Computed values

Calculations on ordered In0.5Ga0.5AlO3 [Cm, no. 8] with DFT (PBEsol) (remark: doubtful: it includes the strain energy of another functional's geometry) yield an E_mix (ref. GaAlO3 and InAlO3, both Cm) of -4.465 meV per atom.